First-principles data

orthorhombic AlNiBaSi2 (No. 44); r2SCAN; volume per atom: 19.1 Å3/atom
tetragonal SnHg2Sc (001) surface (No. 139); r2SCAN+rVV10; surface energy γ: 0.49 J/m2
YFeCuGe2 (P21/m), double counting: fixed, bands: r2scan, kelvin: 600; r2SCAN+DMFT at 600 K with a fixed double counting, paramagnetic; charge gap of the paramagnetic DMFT solution: 0.0 eV; largest long-lived local moment of the paramagnet along a single axis from dynamical mean-field theory: 0.82 μB; maximum root-mean-square z component of the instantaneous local moment in DMFT: 1.91 μB
triclinic Sc2GeSe5 (No. 2); r2SCAN; formation enthalpy: -1.33 eV atom⁻¹